Calculated properties

Within PBEsol, W3P [I-42m] is found to have a net magnetization of 0.00 Bohr magnetons per atom.
Y2PbTe [R-3m] (temperature: 300) was studied in Boltzmann equation in r²SCAN+rVV10 (remark: without scattering by electrons; metallic, and in good metals electrons carry most of the heat; the lattice part leaves out scattering by electrons, so may be too high), where its average lattice thermal conductivity at 300 K (r2SCAN+rVV10) equals 8.68 W/mK, its r2SCAN BTE phonon thermal conductivity κ_ph in the direction of poorest heat conduction at 300 K equals 8.11 W/mK and its highest-to-lowest directional ratio of lattice thermal conductivity κ_l at 300 K obtained by solving the BTE with r2SCAN force constants equals 1.11.